C20H12FeN8Pt (P-1)
functional: r²SCAN+rVV10
vertical distance between the top and bottom atoms of a layer: 14.33 Å
stacking period per layer in the parent crystal: 9.10 Å
minimum interatomic separation between neighbouring layers: 2.61 Å

AlAuTe2 (Cc)
functional: r²SCAN+rVV10
vertical distance between the top and bottom atoms of a layer: 3.58 Å
stacking period per layer in the parent crystal: 5.89 Å
minimum interatomic separation between neighbouring layers: 3.92 Å

ordered Sr1.5Ca0.5N (C2/m)
functional: r²SCAN+rVV10
vertical distance between the top and bottom atoms of a layer: 3.20 Å
stacking period per layer in the parent crystal: 6.86 Å
minimum interatomic separation between neighbouring layers: 4.58 Å

C6H18HgMnN4Sb2Se5 (P-1)
functional: r²SCAN+rVV10
vertical distance between the top and bottom atoms of a layer: 12.80 Å
stacking period per layer in the parent crystal: 11.51 Å
minimum interatomic separation between neighbouring layers: 2.55 Å

Se4SnU (C2/m)
functional: r²SCAN+rVV10
vertical distance between the top and bottom atoms of a layer: 3.19 Å
stacking period per layer in the parent crystal: 6.24 Å
minimum interatomic separation between neighbouring layers: 3.82 Å

cobalt trifluoride (C2/m)
functional: r²SCAN+U+rVV10
vertical distance between the top and bottom atoms of a layer: 2.08 Å
stacking period per layer in the parent crystal: 4.37 Å
minimum interatomic separation between neighbouring layers: 2.80 Å

BrF6Li (C2/m)
functional: r²SCAN+rVV10
vertical distance between the top and bottom atoms of a layer: 2.55 Å
stacking period per layer in the parent crystal: 4.21 Å
minimum interatomic separation between neighbouring layers: 2.90 Å

CaLaRh (P3m1)
functional: r²SCAN+rVV10
vertical distance between the top and bottom atoms of a layer: 2.97 Å
single-layer strain on separation from the parent crystal: 1.5 %
stacking period per layer in the parent crystal: 6.65 Å
minimum interatomic separation between neighbouring layers: 4.24 Å

strontium chlorite (Ccce)
functional: r²SCAN+rVV10
vertical distance between the top and bottom atoms of a layer: 4.37 Å
stacking period per layer in the parent crystal: 6.13 Å
minimum interatomic separation between neighbouring layers: 3.43 Å

ordered ZrI1.5Br0.5 (Pmn21)
functional: r²SCAN+rVV10
vertical distance between the top and bottom atoms of a layer: 4.42 Å
single-layer strain on separation from the parent crystal: 0.0 %
stacking period per layer in the parent crystal: 7.44 Å
minimum interatomic separation between neighbouring layers: 4.03 Å

BiCuP2Se6 (R-3)
functional: r²SCAN+rVV10
vertical distance between the top and bottom atoms of a layer: 3.57 Å
single-layer strain on separation from the parent crystal: 0.0 %
stacking period per layer in the parent crystal: 6.75 Å
minimum interatomic separation between neighbouring layers: 3.75 Å

AgO3Se (P21/m)
functional: r²SCAN+rVV10
vertical distance between the top and bottom atoms of a layer: 6.04 Å
stacking period per layer in the parent crystal: 7.07 Å
minimum interatomic separation between neighbouring layers: 3.15 Å

NiFeSe2 (P-4m2)
functional: r²SCAN+rVV10
vertical distance between the top and bottom atoms of a layer: 2.98 Å
stacking period per layer in the parent crystal: 5.53 Å
minimum interatomic separation between neighbouring layers: 3.66 Å

Br6MgV2 (C2/m)
functional: r²SCAN+U+rVV10
vertical distance between the top and bottom atoms of a layer: 3.01 Å
single-layer strain on separation from the parent crystal: 0.0 %
stacking period per layer in the parent crystal: 6.23 Å
minimum interatomic separation between neighbouring layers: 3.88 Å

Ba2O4Ta (I4/mmm)
functional: r²SCAN+rVV10
vertical distance between the top and bottom atoms of a layer: 4.24 Å
single-layer strain on separation from the parent crystal: 0.9 %
stacking period per layer in the parent crystal: 9.47 Å
minimum interatomic separation between neighbouring layers: 5.26 Å

lanthanum iodide (Cmcm)
functional: r²SCAN+rVV10
vertical distance between the top and bottom atoms of a layer: 4.87 Å
stacking period per layer in the parent crystal: 7.00 Å
minimum interatomic separation between neighbouring layers: 4.24 Å

Y2Br5 (P21/m)
functional: r²SCAN+rVV10
vertical distance between the top and bottom atoms of a layer: 5.09 Å
stacking period per layer in the parent crystal: 6.82 Å
minimum interatomic separation between neighbouring layers: 3.73 Å

vanadium diselenide (P63/mmc)
functional: r²SCAN+rVV10
vertical distance between the top and bottom atoms of a layer: 3.17 Å
single-layer strain on separation from the parent crystal: -0.2 %
stacking period per layer in the parent crystal: 6.38 Å
minimum interatomic separation between neighbouring layers: 3.75 Å

InTiS2 (P3m1)
functional: r²SCAN+rVV10
vertical distance between the top and bottom atoms of a layer: 5.54 Å
single-layer strain on separation from the parent crystal: 0.4 %
stacking period per layer in the parent crystal: 8.44 Å
minimum interatomic separation between neighbouring layers: 3.38 Å

InSSb (C2/m)
functional: r²SCAN+rVV10
vertical distance between the top and bottom atoms of a layer: 3.15 Å
stacking period per layer in the parent crystal: 5.64 Å
minimum interatomic separation between neighbouring layers: 3.77 Å

Br2EuF (P63/mmc)
functional: r²SCAN+rVV10
vertical distance between the top and bottom atoms of a layer: 3.98 Å
stacking period per layer in the parent crystal: 6.89 Å
minimum interatomic separation between neighbouring layers: 3.73 Å

HfTeSe (P3m1)
functional: r²SCAN+rVV10
vertical distance between the top and bottom atoms of a layer: 3.29 Å
single-layer strain on separation from the parent crystal: 0.0 %
stacking period per layer in the parent crystal: 6.51 Å
minimum interatomic separation between neighbouring layers: 3.92 Å

MgWO4 (C2/c)
functional: r²SCAN+rVV10
vertical distance between the top and bottom atoms of a layer: 4.40 Å
stacking period per layer in the parent crystal: 6.00 Å
minimum interatomic separation between neighbouring layers: 2.82 Å

AcClHI (R3m)
functional: r²SCAN+rVV10
vertical distance between the top and bottom atoms of a layer: 4.03 Å
single-layer strain on separation from the parent crystal: -0.2 %
stacking period per layer in the parent crystal: 7.06 Å
minimum interatomic separation between neighbouring layers: 3.95 Å

CrNiSe2 (P21/c)
functional: r²SCAN+rVV10
vertical distance between the top and bottom atoms of a layer: 3.95 Å
stacking period per layer in the parent crystal: 6.42 Å
minimum interatomic separation between neighbouring layers: 3.62 Å

cobalt dioxide (C2/m)
functional: r²SCAN+U+rVV10
vertical distance between the top and bottom atoms of a layer: 1.87 Å
stacking period per layer in the parent crystal: 4.35 Å
minimum interatomic separation between neighbouring layers: 2.95 Å

titanium nitride iodide (Pmmn)
functional: r²SCAN+rVV10
vertical distance between the top and bottom atoms of a layer: 5.78 Å
single-layer strain on separation from the parent crystal: 0.0 %
stacking period per layer in the parent crystal: 9.03 Å
minimum interatomic separation between neighbouring layers: 4.18 Å

C14H14N8NiO2 (P21/c)
functional: r²SCAN+rVV10
vertical distance between the top and bottom atoms of a layer: 10.95 Å
stacking period per layer in the parent crystal: 11.54 Å
minimum interatomic separation between neighbouring layers: 2.32 Å

NiSr (R-3m)
functional: r²SCAN+rVV10
vertical distance between the top and bottom atoms of a layer: 3.88 Å
single-layer strain on separation from the parent crystal: 1.3 %
stacking period per layer in the parent crystal: 7.91 Å
minimum interatomic separation between neighbouring layers: 4.55 Å

LiRhCl4 (P2/m)
functional: r²SCAN+rVV10
vertical distance between the top and bottom atoms of a layer: 2.64 Å
stacking period per layer in the parent crystal: 5.57 Å
minimum interatomic separation between neighbouring layers: 3.51 Å

BrFeO3Sr2 (P4/nmm)
functional: r²SCAN+U+rVV10
vertical distance between the top and bottom atoms of a layer: 12.70 Å
single-layer strain on separation from the parent crystal: -0.3 %
stacking period per layer in the parent crystal: 15.15 Å
minimum interatomic separation between neighbouring layers: 3.78 Å

RhBr3 (C2/m)
functional: r²SCAN+rVV10
vertical distance between the top and bottom atoms of a layer: 2.81 Å
single-layer strain on separation from the parent crystal: 0.0 %
stacking period per layer in the parent crystal: 6.02 Å
minimum interatomic separation between neighbouring layers: 3.76 Å